First-principles data

Crystal	Space group	System	Functional	Remark	Result
HfMo	Cmmm	(010) surface, 14.7 Å thick layer	DFT (PBEsol)	-	average DOS within approximately ±0.2 eV of the Fermi level 1.070 states/eV per atom
CaFeCoP2	I-4m2	(100) surface, 7.6 Å thick layer	DFT-LDA	doubtful	E_surf 2.0 J/m2
LiSbSe2	-	sheet	PBE0@PBE	-	valence band maximum below the vacuum level 4.7 eV
rock-salt ScN	Fm-3m	(110) surface, 11.1 Å film	DFT (PBEsol)	-	E_surf 3.0 J/m2